Compound, Space group, Case, Functional, Calculated largest spacing between adjacent energy levels near the Fermi level [eV], Calculated energy of the lowest unoccupied state relative to the highest occupied state [eV]
triclinic CoLaN3, P-1, -, HSE, 1.430, 1.430
rhombohedral Bi2SrLi4, R-3m, -, DD-RSH-CAM, 1.012, 1.012
rhombohedral TlNa2SbI6, R3, "Ag_Na center (site 1 of 2), 1 in 8", GGA-PBEsol, 1.748, 1.748
monoclinic Cs4Sb2O5, Cm, "V_Cs^{0} center (site 4 of 4), 44-atom cell", HSE, 3.933, 0.000